At the harmonic transition-state theory on r2SCAN+rVV10//rev-vdW-DF2 level, the reaction Cu(P(CH3)3)(acac)* → Cu(P(CH3)3)* + acac* on Al-terminated θ-CuAl2(001) precovered with 15.9 Al per nm² (1.83 nm² cell, acac: acetylacetonate) (remark: the same calculation in rev-vdW-DF2 missed its lab check on clean surfaces' barriers; the saddle has no imaginary mode on a rigid slab; may be too fast, as any rise to the separated fragments isn't counted) shows a log10 of the reactive sticking coefficient at 300 °C of 0.0.
According to r2SCAN meta-GGA, Ag at the coincidence interface of Rh(111) with Al-terminated α-Al2O3(0001) (substituting for Rh 3.2 Å from the interface plane, one solute atom per 0.75 nm², matched at 3:1 surface cells, rotated by 30°, Al2O3 strained by -2.2% and -2.2%) (remark: not checked against measurements; an idealized interface, with no sites tried inside the Al2O3; the cell's two interfaces act on each other across the thin layer; the host has moments that may be an artifact) has an E$_{seg}$ vs. substitutional solute in bulk Rh (E$_{seg}$ < 0: segregation favored) of 0.00 eV.
According to r2SCAN+rVV10, the band of the rock of CH3 bonded to Si (mixed with the antisymmetric Si-C stretch of CH3 bonded to Si; the lower in wavenumber of 2 such; 2 modes per cell) at the reacting site after the step SiMe3(NMe2) → SiMe3* + NMe2* on bare (-111) surface of monoclinic ZrO$_{2}$ (A$_{cell}$ = 1.3 nm²) (remark: such values missed their lab check in r2SCAN+rVV10; the product may have lower forms) has a harmonic band position averaged over modes with intensities as weights of 754 cm⁻¹ and a harmonic frequency of the deuterated isotopologue (D replacing H) of 616 cm⁻¹.
According to PBEsol (partly with r2SCAN force constants) + T-matrix, interstitial O in AlSb (F-43m) (neutral) (remark: not checked against measurements; from a small supercell, whose images affect the defect strongly; rough, as an atom is too loosely held to be harmonic) has a lowest resonant phonon-scattering frequency, sharp or broad, from the scattering phase shifts of 0.71 THz.
At the DD-PBE0 on HSE06 geometries level, the Be$_\text{B}$–Al$_\text{B}$ center in h-BN (at the measured lattice, charge 0, spin 1/2, about C1 symmetry, nucleus: Al with 4 N at 1.75 to 2.03 Å, part of the defect, 1.79 Å from the atom with the most spin) shows an atomic spin population (Voronoi partitioning) of 0.008 electrons.
At the ωB97M-V//r2SCAN+rVV10 level, the etch reaction LiF(s) + CF3COOH(g) → Li(CF3COO)(g) + HF(g) of periodic bulk crystal of LiF (Fm-3m) (remark: only r2SCAN+rVV10 has a lab check's verdict) shows an energy change of the overall reaction per etched atom of 2.31 eV.
According to r2SCAN+rVV10, the band of the O-H stretch of weakly hydrogen-bonded OH bonded to three Mg (2 modes per cell) at the reacting site after the step O-H* + Hf(NMe2)4 → O-Hf(NMe2)3* + HNMe2 on hydroxylated MgO(111), with 13.1 bridging OH per nm² (A$_{cell}$ = 0.9 nm²) (remark: such values missed their lab check in r2SCAN+rVV10; the product may have lower forms; rough for a hydrogen-bonded group) has an anharmonic vibrational frequency in the Morse approximation of 3703 cm⁻¹.
According to r2SCAN+rVV10, 6-atom Re cluster on α-SiO$_{2}$(101) (cristobalite) with a surface F density of 4.9 nm⁻² (lowest-energy 3D or upright configuration) has a minimum Re–Re distance within the cluster of 2.40 Å, a shortest distance to a surface O atom of 2.30 Å, a q$_{B}$(cluster) of 0.13 e, a sum of the Hirshfeld spin moments of the cluster atoms of 2.0 Bohr magnetons and an adhesion energy of the cluster to the support, without cluster relaxation energy (positive = attractive) of 1.56 eV.